{"compound": "Cs2RbMg12As9", "space_group": "Cmmm", "method": "DFT (LDA)", "remark": "doubtful: it includes the strain energy of another functional's geometry", "CsMg4As3–RbMg4As3 mixing energy (P4/mmm endmembers as reference) [meV atom⁻¹]": 0.636}